Calculated properties

Pt3SSe5 [P3m1] by rev-vdW-DF2 => N(E) within ~0.4 eV of EF 0.243 states/eV per atom
ReMo3Te8 [Pmm2], neutral Mo_Te (site 4 of 4), calculated in a cell of 24 atoms by optB88-vdW => N(E) within ~0.4 eV of EF 0.452 states/eV per atom
CuBe3O4 [Amm2], Cl_O (next to 4 Be), substituted fraction x = 1/16 by PBE+D4 (remark: doubtful) => N(E) within ~0.4 eV of EF 0.225 states/eV per atom, spin polarisation of the electronic states near the Fermi level -52.48 %
AuAg2 [Cm], neutral Ag vacancy (site 2 of 8), 36-atom cell by PBEsol (remark: doubtful) => N(E) within ~0.4 eV of EF 0.254 states/eV per atom
Ti3NbCN3 [R3m] by PBEsol => N(E) within ~0.4 eV of EF 0.376 states/eV per atom
Sb2STe2 [C2/m] by PBEsol+D3 (remark: doubtful: the average over energy may be far from the value at the Fermi level itself, and can even change the other way) => N(E) within ~0.4 eV of EF 0.060 states/eV per atom
MoVS2Se2 [P-6m2], neutral Vac_Se, calculated in a cell of 24 atoms by PBE+D3(BJ) => N(E) within ~0.4 eV of EF 0.264 states/eV per atom, net spin magnetisation per cell 0.000 μB, maximum spin magnetic moment on a single atom 0.000 μB
antifluorite Be2B [Fm-3m], Al substituting for Be, 1 in 32 by PBE => N(E) within ~0.4 eV of EF 0.256 states/eV per atom
Al12Zr3Hf [Amm2] by PBE => N(E) within ~0.4 eV of EF 0.291 states/eV per atom, energy relative to the composition-weighted average of ZrAl3 and HfAl3 in their Fmmm forms 0.005 meV per atom
ThRh3 [Pm-3m], neutral Th-on-Rh antisite, 32-atom cell by LDA+SOC => N(E) within ~0.4 eV of EF 0.847 states/eV per atom
C15 Al2Sr by LAK (remark: doubtful: the average over energy may be far from the value at the Fermi level itself, and can even change the other way) => N(E) within ~0.4 eV of EF 0.498 states/eV per atom
Hf5ZrTiN7 [R3m], Bi substituting for Hf (site 5 of 5), 6.67% Bi by PBEsol => N(E) within ~0.4 eV of EF 0.328 states/eV per atom
Ta2W2SeSTe6 [Pm] by r²SCAN => N(E) within ~0.4 eV of EF 0.382 states/eV per atom
HfZr2N3 [P-3m1], O substituting for N (next to 6 Zr), 8.33% O by PBEsol => N(E) within ~0.4 eV of EF 0.311 states/eV per atom
BiGaZr2Te2 [P-4m2], neutral V_Ga, calculated in a cell of 24 atoms by PBEsol (remark: doubtful) => N(E) within ~0.4 eV of EF 0.375 states/eV per atom
NbTiSi4 [Amm2], neutral V_Ti, calculated in a cell of 30 atoms by PW91 => N(E) within ~0.4 eV of EF 0.330 states/eV per atom